First-principles data

[r2SCAN with spin-orbit coupling] ZnBe3Po4 (space group R3m, no. 160): overall share of the conduction edge's spins on one axis in r2SCAN = 50 %, valley splitting of the valence edge in r2SCAN = 0.000 meV
[r2SCAN with spin-orbit coupling] Tl3AsS3 (space group R3m, no. 160): overall share of the conduction edge's spins on one axis in r2SCAN = 50 %, valley splitting of the valence edge in r2SCAN = 0.000 meV
[r2SCAN with spin-orbit coupling] In3AsTe2Br2 (space group P3m1, no. 156): overall share of the conduction edge's spins on one axis in r2SCAN = 50 %, valley splitting of the valence edge in r2SCAN = 0.000 meV